Calculated properties

MgMnPt$_2$N (P4/mmm, no. 123) by MACE-MPA-0 (machine-learned potential) (remark: not the ground state) => VRH shear modulus G 48.98 GPa, Young's modulus (Voigt–Reuss–Hill average) 131.7 GPa, elastic constant C$_{11}$ 198.6 GPa, elastic constant C$_{12}$ 101.8 GPa, elastic constant C$_{13}$ 105.1 GPa, elastic constant C$_{33}$ 262.6 GPa
Fe$_6$CoSi$_7$ (P4/mmm, no. 123) by PET-OMat-S (machine-learned potential) => VRH shear modulus G 109.1 GPa, Young's modulus (Voigt–Reuss–Hill average) 282.6 GPa, elastic constant C$_{11}$ 377.6 GPa, elastic constant C$_{12}$ 150.3 GPa, elastic constant C$_{13}$ 165.5 GPa, elastic constant C$_{33}$ 353.0 GPa
In2Ga4AsPSb4 (Cm) by PET-OMAD-S (machine-learned potential) => VRH shear modulus G 22.80 GPa, Young's modulus (Voigt–Reuss–Hill average) 59.21 GPa, Poisson's ratio (Voigt–Reuss–Hill average) 0.298, empirical-model Hv 3.443 GPa, isotropic aggregate V$_P$ 3.818 km/s, polycrystalline transverse sound velocity 2.047 km/s
Pb3STe2 (P-3m1) by PET-OMat-S (machine-learned potential) => VRH shear modulus G 19.41 GPa, Young's modulus (Voigt–Reuss–Hill average) 50.18 GPa, Poisson's ratio (Voigt–Reuss–Hill average) 0.292, isotropic aggregate V$_P$ 2.921 km/s, polycrystalline transverse sound velocity 1.583 km/s, Debye temperature from elastic wave velocities 164.8 K
ZrRuFeSn (F$\bar{4}$3m, no. 216), lattice fixed to that of ZrRuFeGe by SevenNet-0 (machine-learned potential) => VRH shear modulus G 27.27 GPa, Young's modulus (Voigt–Reuss–Hill average) 79.15 GPa, elastic constant C$_{11}$ 274.7 GPa, elastic constant C$_{12}$ 267.7 GPa, elastic constant C$_{44}$ 75.06 GPa, Poisson's ratio (Voigt–Reuss–Hill average) 0.451
Ag$_2$Li$_2$TiS$_4$ (I$\bar{4}$2m, no. 121) by PET-OMat-S (machine-learned potential) => VRH shear modulus G 15.36 GPa, Young's modulus (Voigt–Reuss–Hill average) 40.68 GPa, elastic constant C$_{11}$ 64.47 GPa, elastic constant C$_{12}$ 23.87 GPa, elastic constant C$_{13}$ 30.05 GPa, elastic constant C$_{33}$ 51.37 GPa
Cs$_2$SiH$_6$ (Fm$\bar{3}$m, no. 225) by DFT (r2SCAN) => VRH shear modulus G 8.73 GPa, Young's modulus (Voigt–Reuss–Hill average) 22.55 GPa, elastic constant C$_{11}$ 29.00 GPa, elastic constant C$_{12}$ 12.56 GPa, elastic constant C$_{44}$ 9.09 GPa
Sc$_2$Rh$_4$GaAl (P4/mmm, no. 123) by MACE-MPA-0 (machine-learned potential) => VRH shear modulus G 77.96 GPa, Young's modulus (Voigt–Reuss–Hill average) 203.4 GPa, elastic constant C$_{11}$ 284.5 GPa, elastic constant C$_{12}$ 104.0 GPa, elastic constant C$_{13}$ 131.6 GPa, elastic constant C$_{33}$ 255.6 GPa
BaMgO$_2$ (P4/mmm, no. 123) by DFT (r2SCAN) => VRH shear modulus G 50.60 GPa, Young's modulus (Voigt–Reuss–Hill average) 128.6 GPa, elastic constant C$_{11}$ 152.5 GPa, elastic constant C$_{12}$ 66.61 GPa, elastic constant C$_{13}$ 56.99 GPa
Ba$_2$RuBiO$_6$ (Fm$\bar{3}$m, no. 225) by MACE-MPA-0 (machine-learned potential) (remark: not the ground state) => VRH shear modulus G 47.66 GPa, Young's modulus (Voigt–Reuss–Hill average) 126.7 GPa, elastic constant C$_{11}$ 222.2 GPa, elastic constant C$_{12}$ 74.88 GPa, elastic constant C$_{44}$ 35.35 GPa, Poisson's ratio (Voigt–Reuss–Hill average) 0.330
In$_2$Al$_2$PSb$_3$ (R3m, no. 160) by PET-OMAD-S (machine-learned potential) => VRH shear modulus G 22.60 GPa, Young's modulus (Voigt–Reuss–Hill average) 58.98 GPa, elastic constant C$_{11}$ 83.51 GPa, elastic constant C$_{12}$ 33.78 GPa, elastic constant C$_{13}$ 30.61 GPa, elastic constant C$_{33}$ 96.55 GPa
Zr$_3$TaAu$_8$ (Immm, no. 71) by SevenNet-0 (machine-learned potential) => VRH shear modulus G 22.77 GPa, Young's modulus (Voigt–Reuss–Hill average) 65.23 GPa, Poisson's ratio (Voigt–Reuss–Hill average) 0.432, isotropic aggregate V$_P$ 3.573 km/s, polycrystalline transverse sound velocity 1.235 km/s, Debye temperature from elastic wave velocities 157.2 K
Ta$_2$Nb$_4$As$_3$N$_3$ (Cm, no. 8) by PET-OMAD-S (machine-learned potential) => VRH shear modulus G 126.8 GPa, Young's modulus (Voigt–Reuss–Hill average) 320.9 GPa, Poisson's ratio (Voigt–Reuss–Hill average) 0.265, isotropic aggregate V$_P$ 6.313 km/s, polycrystalline transverse sound velocity 3.568 km/s, Debye temperature from elastic wave velocities 491.4 K
CrRu$_5$ (Cmmm, no. 65) by MACE-MPA-0 (machine-learned potential) => VRH shear modulus G 177.0 GPa, Young's modulus (Voigt–Reuss–Hill average) 441.9 GPa, Poisson's ratio (Voigt–Reuss–Hill average) 0.248, isotropic aggregate V$_P$ 6.858 km/s, polycrystalline transverse sound velocity 3.970 km/s, Debye temperature from elastic wave velocities 547.8 K
ScSiTe$_3$ (P$\bar{3}$1m, no. 162) by PET-OMAD-S+D3(BJ) (machine-learned potential) => VRH shear modulus G 23.71 GPa, Young's modulus (Voigt–Reuss–Hill average) 58.92 GPa, elastic constant C$_{11}$ 83.94 GPa, elastic constant C$_{12}$ 18.06 GPa, elastic constant C$_{13}$ 22.93 GPa, elastic constant C$_{33}$ 53.01 GPa
ZrHfSnSe$_6$ (P3m1, no. 156) by BEEF-vdW => VRH shear modulus G 13.46 GPa, Young's modulus (Voigt–Reuss–Hill average) 33.20 GPa, elastic constant C$_{11}$ 95.23 GPa, elastic constant C$_{12}$ 19.69 GPa, elastic constant C$_{13}$ 3.69 GPa
TaIrGe (P$\bar{4}$3m, no. 215) by PET-MAD-S 1.6 (machine-learned potential) => VRH shear modulus G 50.05 GPa, Young's modulus (Voigt–Reuss–Hill average) 134.3 GPa, max. Γ phonon freq. (computed cell) 224.6 cm-1, ΔE relative to the F$\bar{4}$3m configuration 303.1 meV atom⁻¹, Poisson's ratio (Voigt–Reuss–Hill average) 0.342, isotropic aggregate V$_P$ 3.997 km/s
Zr$_2$AlC MAX phase (P6$_3$/mmc, no. 194) by MACE-MPA-0 (machine-learned potential) => VRH shear modulus G 82.44 GPa, Young's modulus (Voigt–Reuss–Hill average) 204.9 GPa, elastic constant C$_{11}$ 233.1 GPa, elastic constant C$_{12}$ 81.44 GPa, elastic constant C$_{13}$ 76.26 GPa, elastic constant C$_{33}$ 262.1 GPa
MnRh$_2$Ni$_6$ (C2/m, no. 12) by SevenNet-0 (machine-learned potential) => VRH shear modulus G 57.59 GPa, Young's modulus (Voigt–Reuss–Hill average) 157.2 GPa, Poisson's ratio (Voigt–Reuss–Hill average) 0.365, isotropic aggregate V$_P$ 5.303 km/s, polycrystalline transverse sound velocity 2.448 km/s, Debye temperature from elastic wave velocities 361.0 K
Mg$_5$VO$_6$ (C2/m, no. 12) by PET-OMat-S (machine-learned potential) => VRH shear modulus G 110.3 GPa, Young's modulus (Voigt–Reuss–Hill average) 263.4 GPa, Poisson's ratio (Voigt–Reuss–Hill average) 0.194, isotropic aggregate V$_P$ 8.770 km/s, polycrystalline transverse sound velocity 5.404 km/s, Debye temperature from elastic wave velocities 828.5 K
K$_4$Na$_2$AsBi (P$\bar{6}$m2, no. 187) by DFT (PBEsol) => VRH shear modulus G 9.42 GPa, Young's modulus (Voigt–Reuss–Hill average) 23.46 GPa, elastic constant C$_{11}$ 30.55 GPa, elastic constant C$_{12}$ 11.04 GPa, elastic constant C$_{13}$ 6.85 GPa, elastic constant C$_{33}$ 28.03 GPa
Hf3Si5C8 (P3m1) by PET-OMAD-S (machine-learned potential) => VRH shear modulus G 55.21 GPa, Young's modulus (Voigt–Reuss–Hill average) 149.9 GPa, elastic constant C$_{11}$ 314.6 GPa, elastic constant C$_{12}$ 102.1 GPa, elastic constant C$_{13}$ 98.85 GPa, elastic constant C$_{33}$ 355.6 GPa
TaIr$_7$ (Fm$\bar{3}$m, no. 225) by PET-MAD-S 1.6 (machine-learned potential) => VRH shear modulus G 203.8 GPa, Young's modulus (Voigt–Reuss–Hill average) 492.6 GPa, elastic constant C$_{11}$ 494.5 GPa, elastic constant C$_{12}$ 174.8 GPa, elastic constant C$_{44}$ 239.9 GPa, Poisson's ratio (Voigt–Reuss–Hill average) 0.208
MoAu$_7$ (P$\bar{6}$m2, no. 187) by PET-OMat-S (machine-learned potential) => VRH shear modulus G 28.36 GPa, Young's modulus (Voigt–Reuss–Hill average) 79.51 GPa, elastic constant C$_{11}$ 166.5 GPa, elastic constant C$_{12}$ 131.0 GPa, elastic constant C$_{13}$ 108.3 GPa, elastic constant C$_{33}$ 188.0 GPa